A15 GeV3, substitutional rhenium on the germanium site, 1 in every 8 substituted; r2SCAN+SOC (remark: doubtful: it includes the strain energy of another functional's geometry); substitution energy: 0.33 eV
As2CuU (P4/nmm), substitutional silver on the copper site, 1 in every 8 substituted; BEEF-vdW (remark: doubtful: it includes the strain energy of another functional's geometry); substitution energy: 0.48 eV
CN2O2Y2 (P6_3/mmc), substitutional silicon on the carbon site, 1 in every 6 substituted; r2SCAN; substitution energy: 1.91 eV
AsBeGeP (I2_12_12_1), substitutional silicon on the phosphorus site, 1 in every 16 substituted; HSE06 (remark: doubtful: it includes the strain energy of another functional's geometry); substitution energy: 2.08 eV
HfN5Ti5 (P-1), substitutional oxygen on the nitrogen site (site 1 of 3), 1 in every 15 substituted; r2SCAN; substitution energy: -1.58 eV
Cr2FeTe4 (C2/m), substitutional bismuth on the tellurium site (5-fold site), 1 in every 16 substituted; HSE06 (remark: doubtful: it includes the strain energy of another functional's geometry); substitution energy: 0.18 eV
As4Ca2Cu3Mg (P-4m2), substitutional gold on the copper site (4-fold site), 1 in every 12 substituted; PBEsol; substitution energy: -0.27 eV
Cr4GaW (F-43m), substitutional cadmium on the gallium site, 1 in every 4 substituted; PET-OMat-S (machine-learned potential); substitution energy: 1.18 eV